DFT results

VZnNaO4 (Cmcm, No. 63) / PBEsol / energy of formation -2.02 eV/atom
YAl3InN5 (Imm2) / WC (remark: doubtful: it includes the strain energy of another functional's geometry) / energy of formation -0.95 eV/atom